DFT results

Calculations on the reaction GeH4(g) → GeH3* + H* (dissociative adsorption; GeH3 goes to the Si adatom and H to the Si rest atom) at an adatom and the nearest rest atom (bare Si and bare Si) on clean Si(111)-2×2 adatom surface (1.54 nm² cell) with r2SCAN+rVV10 yield a difference in zero-point energy between the transition state and the adsorbed state of -0.09 eV, a zero-point vibrational energy (ZPVE) correction to the TS energy, relative to the separated reactants of -0.08 eV, a change in zero-point energy on adsorption, before reaction of 0.01 eV and a ΔZPE of reaction (separated reactants → product) of 0.06 eV.

Calculations on the reaction Ru(tmm)(CO)3(g) + 11/2 O2(g) → Ru(s) + 4 CO2(g) + 3 CO(g) + 3 H2O(g) (tmm: trimethylenemethane) with r2SCAN+rVV10//rev-vdW-DF2 (remark: this method missed its lab check, putting depositions too far uphill) yield an electronic energy of reaction of -20.36 eV, a Gibbs reaction energy at 200 °C, all gases at 1 bar each of -22.64 eV, a Gibbs reaction energy at 300 °C, all gases at 1 bar each of -23.12 eV and a Gibbs reaction energy at 400 °C, all gases at 1 bar each of -23.59 eV.

Calculations on gaseous InMe(SiMe3)⁺ (singlet, cation of: methyl(trimethylsilyl)indium) with ωB97X-D3(BJ) yield a distance from central In to ligand C of 2.101 Å, a d(In–Si) of 2.568 Å and an angle subtended at In by C and Si of 180 deg.

Calculations on CHCHCHCHCHC(a) → CCHCHCHCHC(a) + H(a) on the Rh(111) facet with RPBE//rev-vdW-DF2 yield a forward barrier Ea,fwd, referenced to the adsorbed reactant of 0.36 eV.

With RPBE//rev-vdW-DF2, we obtain for the reaction Mo(NH)(OH)Cl* → Mo(NH)(OH)* + Cl* on Mo/N-terminated β-Mo2N(001) a forward barrier Ea,fwd, referenced to the adsorbed reactant of 0.09 eV.

With DFT-LDA, we obtain for Pca21-phase ZrO2 with Ge on 6.25% of cation sites, the Ge dopants taking adjacent cation planes normal to the polar phase's c axis in succession (stress-free, Zr30Ge2O64 cell, uniform polarization reversal with the polar and spacer layers swapping roles) (remark: not checked against measurements) an energy barrier for polarization reversal of 9.0 meV per formula unit, a total energy change on polarization reversal with the dopant configuration frozen of -13.9 meV per formula unit and a Ps along c (ΔP/2) of 48.2 μC/cm².

With HSE06-D3(BJ)//r2SCAN+rVV10, we obtain for the reaction BCl3(g) → BCl2* + Cl* (dissociative adsorption; BCl2 goes to the Ge atom and Cl to the Si atom) at the two atoms of one dimer (bare Si and bare Ge) on otherwise H-terminated Si(001)-(2×1) (2.36 nm² cell) (remark: not checked against measurements) an adsorption energy before reaction (negative if bound) of -0.50 eV and a product energy referenced to the separated reactants of -2.19 eV.

Calculations on NiSi in Pnma (MnP-type structure, axes b < a < c, in compression along [010], other stresses relaxed) with RPBE (remark: not well converged with the k-mesh, so an early peak may not be real) yield a true stress in compression at 27.5% strain of 30.8 GPa, a true stress in compression at 28% strain of 31.3 GPa and a true stress in compression at 30% strain of 34.2 GPa.

Calculations on the MnP-type NiSi(010) / hcp Ti(0001) junction (listed from the bottom up, matched at 1:4 surface cells, strained by up to 2.7%, each crystal's close-packed rows turned from the last one's by 13°) with PBEsol + Landauer transport (remark: the same calculation in r2SCAN missed its lab check on sharp joins of pure metals; an idealized interface; a lower structure may exist) yield an AR of 5.09 fΩ m², an average electron reflection probability R from the lower NiSi side of 74.6 %, a mean probability of electron backscattering into the upper Ti for incidence from that side of 79.4 % and a Landauer conductance per unit cross-sectional area of 0.1513 ×10¹⁵ S/m².

Calculations on the aqueous reaction with reactants H2O and SiH3Br and products HBr and SiH3(OH) (undissociated molecules at 1 mol/L in pure water, no explicit solvent) with r2SCAN-D4/SMD//B3LYP-D4 (remark: checked against only a few measurements) yield a change in Gibbs energy on reaction at 25 °C of 4.6 kJ mol⁻¹.

Calculations on Ge in Fd-3m (in biaxial tension in (111), equal strains in the plane, free along its normal) with GGA-PBEsol yield an average in-plane true stress at 12% biaxial strain of 10.8 GPa, an average in-plane true stress at 14% biaxial strain of 11.5 GPa, an average in-plane true stress at 16% biaxial strain of 11.8 GPa, an average in-plane true stress at 18% biaxial strain of 12.1 GPa, an average in-plane true stress at 20% biaxial strain of 12.1 GPa and an average in-plane true stress at 22% biaxial strain of 12.0 GPa.

Calculations on O vacancy with 2 added Cl atoms near the amorphous Al2O3/amorphous InGaZnO4 interface (0.6 Å into the amorphous Al2O3 from interface 1) with HSE (remark: one site in one model; a metastable level; this method missed its lab check) yield a (+2/+1) charge transition level above the VBM of amorphous InGaZnO4 of 1.32 eV.

With ωB97X-D3(BJ), we obtain for gaseous SiCpF (name: (cyclopentadienyl)fluorosilicon) a Hirshfeld charge on Si of 0.29 e, a Hirshfeld charge on the Cp ligand of -0.06 e and a Hirshfeld charge on F of -0.23 e.

With r2SCAN+rVV10, we obtain for an M-phase (P21/c) ZrO2 (-101) film with 8 layers of metal ions and vacuum on both sides (with 3 × (O added as a peroxide) on each face per 35 Å² cell) (remark: not checked against measurements) an effective coordination number (ECN) in cation layer 1 from the surface, top and bottom averaged of 7.2, an effective coordination number (ECN) in cation layer 2 from the surface, top and bottom averaged of 7.1, an effective coordination number (ECN) in cation layer 3 from the surface, top and bottom averaged of 6.7 and an effective coordination number (ECN) in cation layer 4 from the surface, top and bottom averaged of 6.7.

Calculations on a wurtzite-type Al0.67Sc0.33N(0001) capacitor with Ti-terminated TiN(111) electrodes at zero bias (8 cation planes thick, ordered alloy with zigzag chains of the rarer cation, at -1% biaxial strain, rock-salt TiN strained to fit the film, abrupt single-domain model) with LDA on r2SCAN+rVV10 geometries (remark: the same calculation in r2SCAN+rVV10 missed its lab check; the electrode is strained by up to 6.5%; includes any change in the interface's bonding) yield a ΔφBn on switching P from pointing toward the electrode to pointing away from it of -0.98 eV.

With LAK, we obtain for CaPtIn in Pnma (r2SCAN structure, axes b < a < c) a resistivity–mean free path product for transport along a, constant-λ approximation of 19.9 ×10⁻¹⁶ Ω m², a ρ₀λ product along b (constant mean free path approximation) of 11.6 ×10⁻¹⁶ Ω m², a c-axis ρ₀λ figure of merit in the constant-mean-free-path approximation of 24.4 ×10⁻¹⁶ Ω m² and a ρλ (constant λ, from direction-averaged σ) of 16.9 ×10⁻¹⁶ Ω m².

Calculations on wurtzite GaN co-doped with Ca (16.7% of cation sites) and Nb (8.33% of cation sites) (stress-free, one quasi-random Ga36Ca8Nb4N48 cell) with r²SCAN (remark: not checked against measurements) yield a piezoelectrically stiffened longitudinal sound velocity along the c axis of 6.94 km/s.

With ωB97X-D3(BJ), we obtain for gaseous TaCl5(NHMe2)⁻ (doublet, anion of: pentachloro(dimethylamine)tantalum) a Hirshfeld charge on Ta of 0.40 e, a Hirshfeld q_min(Cl) of -0.33 e, a maximum Hirshfeld partial charge among the Cl atoms of -0.24 e, a Hirshfeld charge on the dimethylamine ligand of 0.07 e, a net Hirshfeld spin population at the Ta site of 0.77 and a minimum Hirshfeld spin population on any Cl atom of 0.00.

With r2SCAN with semicore states, we obtain for an O atom (bonded to 3 In and 1 Zn at 2.03 to 2.29 Å) in a-InGaZnO (In:Ga:Zn = 5:1:6) (defect-free, quenched sample 1) (remark: such values missed their lab check; a learned potential made the glass) an electric quadrupole coupling constant C_Q of the O-17 nucleus of 3.39 MHz.

With r2SCAN ΔSCF on r2SCAN+rVV10 geometries, we obtain for a Cl atom (bonded to Mo, and to Hf of the surface) of intact adsorbed MoO2Cl2 on hydroxylated (-111) face of monoclinic-phase HfO2 bearing 2.3 terminal and 2.3 bridging OH groups per square nanometer (coverage 0.76 per nm²) (remark: its lab check passed, but had no case like this) a Cl 2p3/2 core ionization energy (relative to the vacuum level of the surface with no adsorbate, calibrated using one experimental peak) of 203.73 eV.

Calculations on the gas-phase dissociation LaH2(NH2) → LaH(NH2) + H with B2GP-PLYP-D3(BJ)//ωB97X-D3(BJ) (remark: not checked against measurements) yield a bond dissociation energy at 0 K of 2.82 eV.

With ωB97M(2) with measured sublimation enthalpies, we obtain for Mo(C6H6)2(g) → Mo(s) + 2 C6H6(g) (remark: the same calculation in ωB97M-V missed its lab check) a ΔH_rxn(298 K) of -1.28 eV.

Calculations on the gas-phase reaction Ir(EtCp)(cod) → Ir(EtCp) + cod (cod: 1,5-cyclooctadiene) with a collision-limit estimate on PBE0-D3(BJ) (remark: not checked against measurements) yield a log10 of the upper-bound first-order rate constant (s⁻¹) in the high-pressure limit at 200 °C of -33.0, a log10 of the upper-bound first-order rate constant (s⁻¹) in the high-pressure limit at 300 °C of -23.3 and a log10 of the upper-bound first-order rate constant (s⁻¹) in the high-pressure limit at 400 °C of -16.6.

Calculations on an O atom (bonded to 2 In, 1 Ga and 1 Zn at 1.90 to 2.25 Å) in amorphous InGaZnO4 of low density (5.53 g/cm³) (defect-free, quenched sample 7) with r2SCAN with semicore states (remark: such values missed their lab check; a learned potential made the glass) yield an electric quadrupole coupling constant C_Q of the O-17 nucleus of -2.74 MHz.